We ran r²SCAN+rVV10 on RbErMgCl6 (space group P312) and found that its formation energy from the elements is -2.47 eV/atom.